DFT results

Q: What does r2SCAN+rVV10 on rev-vdW-DF2 geometries give for an ordered monolayer of the phosphonic acid C4H11O3P (R-PO(OH)2 → RPO3H* + H*, R = butyl, H* on a surface anion) on clean rutile GeO₂ (110) surface (remark: not checked against measurements; sensitive to the slab's thickness; a small difference, which magnifies errors; at one density or more, a proton has passed between the heads, so the equation gives their average form)?
A: The reaction energy per added molecule (on going from 2.80 to 3.74 per nm², negative if favourable) is -1.7 eV.

Task: estimate the BEEF-vdW on rev-vdW-DF2 geometries result for an ordered monolayer of the carboxylic acid C7H5F9O2 (R-COOH → RCOO* + H*, R = 1H,1H,2H,2H-perfluorohexyl, H* on a surface anion) on bare rutile TiO2(110) (remark: not checked against measurements; sensitive to the slab's thickness; a small difference, which magnifies errors; at one density or more, protons moved, so the layer isn't quite the equation's product).
Answer: reaction energy per added molecule (on going from 2.61 to 3.49 per nm², negative if favourable) -1.1 eV